First-principles data

the Σ9 (771)/(-5-57)[1-10] asymmetric tilt grain boundary in diamond-cubic Ge was studied in HSE06 (remark: from thin grains and few k-points, so it can be tenths of an eV off; the two grains' band edges are offset, which narrows the gap; a lower structure may exist), where its calculated band gap Eg equals 0.00 eV.
Within HSE06 on r2SCAN geometries, ordered Al-for-Si substitution (1 per 16 Si sites) in elemental silicon (Si) (Fd3̄m) (neutral Si₁₅Al supercell, space group F4̄3m, (111)[112̄] shear, all other stress components relaxed) (remark: on a coarse k-mesh that may miss the band edges) is found to have a bandgap between the highest occupied and lowest unoccupied states at the maximum of the r2SCAN stress–strain curve (zero if the guest species contributes free carriers) of 0.00 eV.
Decohesion at a (101̄0) layer of interstitial lithium atoms in aluminium nitride (AlN) (P6₃mc) (WZ phase, Li coverage of the plane 1.62 nm⁻² = 1 per 4 primitive surface cells, cell charge q = 0, interlayer distance at the cut 1.79 Å, both surfaces Al–N terminated) was studied in r2SCAN (remark: on a k-mesh that may miss the band edges), where its calculated band gap of the widely separated, unrelaxed cleaved halves equals 0.36 eV.
Ordered Mg-for-Ga substitution (1 per 8 Ga sites) in gallium monoarsenide (GaAs) (F4̄3m) (cell formula Ga₇MgAs₈, SG F4̄3m, charge 0, tensile axis [111], other σij = 0) was studied in r2SCAN (remark: on a k-mesh that may miss the band edges), where its calculated band gap at 12.5% tensile strain (highest occupied to lowest unoccupied level, zero if the solute adds carriers) equals 0.00 eV, its calculated band gap at 14.4% tensile strain (highest occupied to lowest unoccupied level, zero if the solute adds carriers) equals 0.00 eV, its calculated band gap at 15% tensile strain (highest occupied to lowest unoccupied level, zero if the solute adds carriers) equals 0.00 eV, its calculated band gap at 15.6% tensile strain (highest occupied to lowest unoccupied level, zero if the solute adds carriers) equals 0.00 eV, its calculated band gap at 16.2% tensile strain (highest occupied to lowest unoccupied level, zero if the solute adds carriers) equals 0.00 eV and its calculated band gap at 17.5% tensile strain (highest occupied to lowest unoccupied level, zero if the solute adds carriers) equals 0.00 eV.